## In3PAsSb [P3m1]
PET-MAD-S 1.6 (machine-learned potential) results
shear modulus (Hill average): 24.23 GPa
Young's modulus (Hill average): 63.13 GPa
elastic constant C11: 89.45 GPa
elastic constant C12: 36.72 GPa
elastic constant C13: 31.78 GPa
elastic constant C33: 100.5 GPa

## HgAlSbTe [R3m]
PET-OMAD-S+D3(BJ) (machine-learned potential) results
shear modulus (Hill average): 17.38 GPa
Young's modulus (Hill average): 46.74 GPa
elastic constant C11: 75.26 GPa
elastic constant C12: 35.88 GPa
elastic constant C13: 35.26 GPa
elastic constant C33: 90.70 GPa

## TaPtCu4 [F-43m]
SevenNet-l3i5 (machine-learned potential) results
shear modulus (Hill average): 45.02 GPa
Young's modulus (Hill average): 125.6 GPa
elastic constant C11: 266.2 GPa
elastic constant C12: 166.7 GPa
elastic constant C44: 42.08 GPa
Poisson's ratio (Hill average): 0.395

## Sc2Mn2CoNi3 [Fmmm]
SevenNet-l3i5 (machine-learned potential) results
remark: doubtful: it relaxed to a cell whose proportions differ from the given one's by over 8%
shear modulus (Hill average): 28.71 GPa
Young's modulus (Hill average): 80.35 GPa
Poisson's ratio (Hill average): 0.399
longitudinal speed of sound in a polycrystal: 5.078 km/s
transverse speed of sound in a polycrystal: 2.079 km/s
elastic Debye temperature: 293.6 K

## MgCdZnO3 [P3m1]
PET-MAD-S 1.6 (machine-learned potential) results
shear modulus (Hill average): 28.89 GPa
Young's modulus (Hill average): 80.26 GPa
elastic constant C11: 170.1 GPa
elastic constant C12: 88.45 GPa
elastic constant C13: 88.62 GPa
elastic constant C33: 221.9 GPa

## HgZn3SeTe3 [Amm2]
DFT (LDA) results
shear modulus (Hill average): 21.68 GPa
Young's modulus (Hill average): 57.40 GPa
Poisson's ratio (Hill average): 0.324
longitudinal speed of sound in a polycrystal: 3.585 km/s
transverse speed of sound in a polycrystal: 1.830 km/s
elastic Debye temperature: 202.2 K

## NaBaAs [P-6m2]
DFT-PBEsol results
shear modulus (Hill average): 12.05 GPa
Young's modulus (Hill average): 31.96 GPa
elastic constant C11: 60.43 GPa
elastic constant C12: 36.37 GPa
elastic constant C13: 7.38 GPa
elastic constant C33: 58.00 GPa

## Ba3PbZr2O9 [P-3m1]
MACE-MPA-0 (machine-learned potential) results
shear modulus (Hill average): 71.85 GPa
Young's modulus (Hill average): 182.5 GPa
elastic constant C11: 225.9 GPa
elastic constant C12: 83.29 GPa
elastic constant C13: 87.96 GPa
elastic constant C33: 221.3 GPa

## Al4GaN4As [Imm2]
PET-MAD-S 1.6 (machine-learned potential) results
shear modulus (Hill average): 82.26 GPa
Young's modulus (Hill average): 210.8 GPa
Poisson's ratio (Hill average): 0.281
Vickers hardness (empirical estimate): 12.42 GPa
longitudinal speed of sound in a polycrystal: 8.117 km/s
transverse speed of sound in a polycrystal: 4.477 km/s

## MgScAlHfN4 [P2/m]
PET-OMAD-S (machine-learned potential) results
shear modulus (Hill average): 148.8 GPa
Young's modulus (Hill average): 363.0 GPa
highest zone-centre vibration of the computed cell: 677.2 cm⁻¹
energy of mixing from MgSc2HfN4 and MgAl2HfN4 in the P2/m structure: 61.66 meV/atom
Poisson's ratio (Hill average): 0.220
longitudinal speed of sound in a polycrystal: 7.892 km/s

## Cd5SnS5Te [P3m1]
DFT-PBEsol results
shear modulus (Hill average): 12.80 GPa
Young's modulus (Hill average): 36.24 GPa
elastic constant C11: 92.98 GPa
elastic constant C12: 58.23 GPa
elastic constant C13: 53.96 GPa
elastic constant C33: 130.9 GPa

## ZrTiZn2Si4 [P4mm]
PET-OMAD-S (machine-learned potential) results
shear modulus (Hill average): 80.54 GPa
Young's modulus (Hill average): 197.4 GPa
elastic constant C11: 231.6 GPa
elastic constant C12: 93.29 GPa
elastic constant C13: 67.39 GPa
elastic constant C33: 175.5 GPa

## BaSr2SnO [P4/mmm]
DFT-HSE06 results
shear modulus (Hill average): 34.05 GPa
Young's modulus (Hill average): 81.36 GPa
elastic constant C11: 80.95 GPa
elastic constant C12: 30.31 GPa
elastic constant C13: 21.03 GPa
elastic constant C33: 93.17 GPa

## Pd2Ag3 [R-3m]
PET-OMat-S (machine-learned potential) results
shear modulus (Hill average): 39.75 GPa
Young's modulus (Hill average): 106.9 GPa
elastic constant C11: 180.5 GPa
elastic constant C12: 84.63 GPa
elastic constant C13: 78.10 GPa
elastic constant C33: 191.2 GPa

## Zr2GaN [P63/mmc]
PET-OMAD-S (machine-learned potential) results
shear modulus (Hill average): 81.30 GPa
Young's modulus (Hill average): 204.2 GPa
elastic constant C11: 239.7 GPa
elastic constant C12: 82.97 GPa
elastic constant C13: 97.10 GPa
elastic constant C33: 220.8 GPa

## LiSr2NTe [P4/mmm]
SevenNet-l3i5 (machine-learned potential) results
shear modulus (Hill average): 29.08 GPa
Young's modulus (Hill average): 72.45 GPa
elastic constant C11: 83.38 GPa
elastic constant C12: 33.92 GPa
elastic constant C13: 27.55 GPa
elastic constant C33: 82.62 GPa

## CuCdScS3 [Cm]
SevenNet-l3i5 (machine-learned potential) results
shear modulus (Hill average): 14.13 GPa
Young's modulus (Hill average): 39.28 GPa
Poisson's ratio (Hill average): 0.390
longitudinal speed of sound in a polycrystal: 4.523 km/s
transverse speed of sound in a polycrystal: 1.924 km/s
elastic Debye temperature: 227.7 K

## CdZn2S2Te [P3m1]
PET-OMat-S (machine-learned potential) results
shear modulus (Hill average): 21.79 GPa
Young's modulus (Hill average): 57.27 GPa
elastic constant C11: 84.39 GPa
elastic constant C12: 35.29 GPa
elastic constant C13: 31.69 GPa
elastic constant C33: 96.48 GPa

## CdGeP2 chalcopyrite
DFT-r2SCAN results
shear modulus (Hill average): 39.22 GPa
Young's modulus (Hill average): 100.1 GPa
elastic constant C11: 113.4 GPa
elastic constant C12: 53.94 GPa
elastic constant C13: 58.57 GPa

## CsCaSb [P4/nmm]
PET-OMat-S+D3(BJ) (machine-learned potential) results
shear modulus (Hill average): 9.21 GPa
Young's modulus (Hill average): 23.73 GPa
elastic constant C11: 35.70 GPa
elastic constant C12: 8.32 GPa
elastic constant C13: 12.60 GPa
elastic constant C33: 30.03 GPa

## WMoGeSi3 [P4/mmm]
PET-OMAD-S (machine-learned potential) results
shear modulus (Hill average): 154.9 GPa
Young's modulus (Hill average): 369.5 GPa
elastic constant C11: 365.7 GPa
elastic constant C12: 115.5 GPa
elastic constant C13: 96.04 GPa
elastic constant C33: 460.4 GPa

## Nb2MoRu4Cu [P4/mmm]
MACE-MPA-0 (machine-learned potential) results
remark: doubtful: it relaxed to a cell whose proportions differ from the given one's by over 8%
shear modulus (Hill average): 88.77 GPa
Young's modulus (Hill average): 240.0 GPa
elastic constant C11: 384.4 GPa
elastic constant C12: 177.9 GPa
elastic constant C13: 243.1 GPa
elastic constant C33: 334.4 GPa

## Cd3HgS2Te2 [P3m1]
MACE-MPA-0 (machine-learned potential) results
shear modulus (Hill average): 13.26 GPa
Young's modulus (Hill average): 35.72 GPa
elastic constant C11: 56.76 GPa
elastic constant C12: 31.21 GPa
elastic constant C13: 27.06 GPa
elastic constant C33: 65.38 GPa

## WPtAg [P4/nmm]
EAM (force field) results
shear modulus (Hill average): 31.57 GPa
Young's modulus (Hill average): 87.19 GPa
elastic constant C11: 197.3 GPa
elastic constant C12: 71.83 GPa
elastic constant C13: 110.4 GPa
elastic constant C33: 128.9 GPa